[HSE06-D3(BJ)//r2SCAN+rVV10] H:Si(001)-2×1, reaction GeCl4(g) + H* → GeCl3* + HCl(g) (exchange with a surface group; the two bonds swap partners) at a surface Ge atom next to Ge, calculated in a cell of 2.36 square nanometers (remark: its k-points omit Γ, so the gap may be too wide): theoretical thin-slab band gap with surface states for the starting surface = 2.42 eV, slab HOMO energy vs. vacuum before reaction = -5.62 eV, position of the initial slab's lowest empty electronic state relative to E_vac = -3.20 eV, theoretical electronic gap of the thin slab model with its surface states following the reaction and release of any volatile product = 2.42 eV, vacuum-aligned highest occupied eigenvalue of the slab in the final state without any gas-phase product = -5.97 eV, lowest unoccupied energy level of the product slab with respect to vacuum, without any gaseous by-product = -3.55 eV
[HSE06-D3(BJ)//r2SCAN+rVV10] otherwise clean AlN(11-20) surface, reaction H2O(g) + H* → OH* + H2(g) (exchange with a surface group; the molecule's H atom bonds to the surface group's H atom, and the rest of the molecule stays on the surface) at a surface Al atom, calculated in a cell of 1.07 square nanometers (remark: its k-points omit Γ, so the gap may be too wide; the saddle may be that of another motion): theoretical thin-slab band gap with surface states for the activated complex = 3.67 eV
[HSE06-D3(BJ)//r2SCAN+rVV10] amorphous SiO2 surface with 4.1 OH groups per square nanometer, reaction O-H* + O-B(OEt)2* → (O)2B(OEt)* + EtOH (later ligand exchange; following O-H* + B(OEt)3 → O-B(OEt)2* + EtOH; the grafted B is bonded to one O of the surface), calculated in a cell of 1.45 square nanometers (remark: one patch of a glass that a learned potential made): theoretical thin-slab band gap with surface states for the starting surface = 6.99 eV, slab HOMO energy vs. vacuum before reaction = -8.41 eV, position of the initial slab's lowest empty electronic state relative to E_vac = -1.41 eV, theoretical thin-slab band gap with surface states for the activated complex = 6.24 eV, theoretical electronic gap of the thin slab model with its surface states following the reaction and release of any volatile product = 7.31 eV, vacuum-aligned highest occupied eigenvalue of the slab in the final state without any gas-phase product = -8.78 eV
[HSE06-D3(BJ)//r2SCAN+rVV10] hydroxylated α-Al2O3(0001), with 15.3 bridging OH per nm², reaction O-H* + YCp3 → O-Y(C5H5)2* + CpH (first ligand exchange), 1.37 nm² cell: theoretical thin-slab band gap with surface states for the starting surface = 5.65 eV, slab HOMO energy vs. vacuum before reaction = -6.32 eV, position of the initial slab's lowest empty electronic state relative to E_vac = -0.67 eV, theoretical electronic gap of the thin slab model with its surface states following the reaction and release of any volatile product = 3.79 eV, vacuum-aligned highest occupied eigenvalue of the slab in the final state without any gas-phase product = -5.47 eV, lowest unoccupied energy level of the product slab with respect to vacuum, without any gaseous by-product = -1.67 eV